Calculations on a surface Ru atom (bonded to 3 H and 9 Ru, and to Si of the adsorbate; 0.2 Å above the adsorbate-free surface's top heavy atom) beside intact adsorbed SiF2 on 1 ML H(fcc)/Ru(0001) (coverage = 0.99/nm2) with r2SCAN+rVV10 (remark: a bond of the surface opens) yield a min. Ru-H bond distance of 1.67 Å, a longest Ru-H bond distance of 1.83 Å, a Ru-Ru bond length (min) of 2.70 Å, a longest Ru–Ru bond length of 2.80 Å and a r(Ru_surf–Si_ads) of 2.46 Å.